DFT results

Si2H6/CH3-covered tetragonal WSi2(112) (Si-terminated, 4.8 CH3/nm²), cell cross-section 1.24 nm^2
functional: rev-vdW-DF2
remark: this method missed its lab check on clean surfaces
binding energy to the surface (negative if bound): -0.24 eV
E_ads − E_ads(clean surface), positive if weaker: 0.15 eV

CoCp(CO)2 adsorbed on GaN(0001), with NH2 on three in four of the top Ga atoms and NH3 on the rest, coverage 0.95 per nm², intact
functional: ωB97M-V//r²SCAN+rVV10
remark: not checked against measurements; the slab has an unscreened polarization field
ΔE_ads (negative means binding): -0.64 eV

Ru(acac)2(CO)2 adsorbed on Ru(0001) precovered with 15.7 Zn per nm², 1.59 nm² cell, acac: acetylacetonate
functional: r²SCAN+rVV10//rev-vdW-DF2
remark: the same calculation in rev-vdW-DF2 missed its lab check on clean surfaces
binding energy to the surface (negative if bound): -0.67 eV

CoCl2 adsorbed on Co/Si-terminated CoSi(100) precovered with 13.7 Si per nm², 1.17 nm² cell
functional: rev-vdW-DF2
remark: this method missed its lab check on clean surfaces; it may split as it lands
binding energy to the surface (negative if bound): -3.76 eV
E_ads − E_ads(clean surface), positive if weaker: 0.21 eV

SiCl4 on Si-terminated Mo3Si(110) with 7.4 Cl atoms per nm² preadsorbed, cell cross-section 1.35 nm^2
functional: r²SCAN+rVV10//rev-vdW-DF2
remark: the same calculation in rev-vdW-DF2 missed its lab check on clean surfaces
binding energy to the surface (negative if bound): -0.37 eV
E_ads − E_ads(clean surface), positive if weaker: 0.10 eV

Co(CO)4 adsorbed on Si-terminated CoSi2(111) precovered with 8.1 H per nm², 1.12 nm² cell
functional: r²SCAN+rVV10//rev-vdW-DF2
remark: the same calculation in rev-vdW-DF2 missed its lab check on clean surfaces; the layer has a lower arrangement that the search missed
binding energy to the surface (negative if bound): -2.07 eV
E_ads − E_ads(clean surface), positive if weaker: 0.01 eV

O2 on the Ir(211) surface at a hexafluoroacetylacetonate precoverage of 1.6 nm⁻², 1.82 nm² cell, hfac: hexafluoroacetylacetonate
functional: r²SCAN+rVV10//rev-vdW-DF2
remark: the same calculation in rev-vdW-DF2 missed its lab check on clean surfaces
binding energy to the surface (negative if bound): -2.77 eV

SiMe3Cl adsorbed on hydroxylated tetragonal SrTiO3(001), SrO-ended, with 3.3 OH that bridge two Sr and 3.3 lattice OH per nm², coverage 0.83 × 10¹⁴ cm⁻², molecular state
functional: rev-vdW-DF2//r²SCAN+rVV10
remark: not checked against measurements; the real surface's reconstruction is left out; the surface is metastable, as it has a lower form; at best metastable, as a reacted form is lower in r2SCAN+rVV10
ΔE_ads (negative means binding): -0.48 eV

ZrCl4/anatase TiO2(001) adsorption system with a bare substrate, coverage 0.78 × 10¹⁴ cm⁻², molecular state
functional: r²SCAN+rVV10
remark: not checked against measurements; the real surface's reconstruction is left out; the surface is metastable, as it has a lower form; a bond of the surface opens
ΔE_ads (negative means binding): -4.10 eV

Rh(acac)3 adsorbed on Rh(111) precovered with 15.9 Zn per nm², 1.57 nm² cell, acac: acetylacetonate
functional: RPBE//rev-vdW-DF2
remark: the same calculation in rev-vdW-DF2 missed its lab check on clean surfaces
binding energy to the surface (negative if bound): 0.29 eV

aniline adsorbed on Ge(111), with one Cl on each top Ge atom, coverage 0.80 × 10¹⁴ cm⁻², molecular state
functional: HSE06-D3//r²SCAN+rVV10
remark: not checked against measurements
ΔE_ads (negative means binding): -0.42 eV

MoO2Cl2 on clean Cu(110), coverage 0.93 × 10¹⁴ cm⁻², molecular state
functional: rev-vdW-DF2
remark: the same calculation in r2SCAN+rVV10 missed its lab check; partly dissociated, with a bond stretched by over 18%; at best metastable, as a reacted form is lower in r2SCAN+rVV10
ΔE_ads (negative means binding): -2.12 eV

Co(CO)3(NO) adsorbed on Al/Co-terminated CoAl(110) precovered with 3.3 C2H5 per nm², 0.91 nm² cell
functional: optB88-vdW//rev-vdW-DF2
remark: the same calculation in rev-vdW-DF2 missed its lab check on clean surfaces
binding energy to the surface (negative if bound): -3.28 eV

SiH(NMe2)3 adsorbed on hydroxylated monoclinic HfO2(001), with 7.6 bridging OH per nm², coverage 0.95 per nm², intact
functional: RPBE-D3//r²SCAN+rVV10
remark: not checked against measurements
ΔE_ads (negative means binding): -0.98 eV

SiMe3(NMe2) adsorbed on Si(100)-(2×1), with one Br on each dimer atom, coverage 0.85 × 10¹⁴ cm⁻², molecular state
functional: r²SCAN+rVV10
remark: not checked against measurements
ΔE_ads (negative means binding): -0.55 eV

O2 adsorbed on amorphous Ta2O5 with 4.7 OH per nm², coverage 0.79 per nm², intact
functional: rev-vdW-DF2//r²SCAN+rVV10
remark: not checked against measurements; one small patch, and a learned potential made the glass; the surface is metastable, as it has a lower form
ΔE_ads (negative means binding): -0.16 eV